{"formula": "2×1 reconstructed Si₀.₅Ge₀.₅(100) surface, each dimer atom bearing one H, with O added at a density of 13.1 per square nanometre", "case": "recoil ejection of SiO from the surface, single trajectory, E_recoil = 22.4 eV, whole-group kick of SiO (shared ligands counted) outward along the normal, 3 Si-O + 1 O-Si anchoring bonds, Si depth 4.83 Å below the highest atom, 1.22 nm² cell at 0 K", "xc": "r²SCAN molecular dynamics", "z(224.56 fs) − z(0) for SiO [Å]": 6.51}